With MS-B86bl, we obtain for monoclinic Au$_{2}$Cu$_{8}$Ge [C2/m] a density of states within about 0.4 eV of the Fermi energy of 0.319 states/eV per atom.
With HISS, we obtain for the point defect In$_\text{Sn}$ (site 2 of 6) in triclinic Sn$_{3}$Ge$_{4}$ [P1] (1 in 12) a density of states within about 0.4 eV of the Fermi energy of 0.099 states/eV per atom.
Calculations on a (110)-oriented surface of tetrataenite (FeNi) (7.0 Å film) with mBEEF yield a density of states within about 0.2 eV of the Fermi energy of 0.888 states/eV per atom, a near-E$_{F}$ spin polarization of -68.54 % and a largest atomic spin magnetic moment of 3.095 μ_B.
Calculations on hexagonal MgCu$_{3}$Zn$_{2}$ (10$\bar{1}$0) [P6$_{3}$/mmc] (10.8 Å film) with r²SCAN+D4 yield a surface energy of 1.80 J m⁻².
With HSE06, we obtain for orthorhombic Zn$_{8}$N$_{4}$HF$_{3}$ [C222] a formation enthalpy of -0.60 eV/atom.
With r²SCAN+SOC, we obtain for the neutral point defect V$_\text{Y}$ (site 3 of 3) in tetragonal Y$_{8}$S$_{7}$ [I4/mmm] (30-atom cell) a computed energy separation between the highest filled and lowest empty states of 0.000 eV.
With HSE06, we obtain for the point defect Ti$_\text{Si}$ (4-fold site) in benitoite-type BaSi$_{4}$O$_{9}$ (1 in 8) a ΔE$_{sub}$ of -0.33 eV.
Calculations on the point defect As$_\text{Ge}$ (site 3 of 3) in monoclinic ordered RhGe$_{0.75}$Si$_{0.25}$ [Pm] (1 in 12) with HSE06 yield a density of states within about 0.4 eV of the Fermi energy of 0.280 states/eV per atom.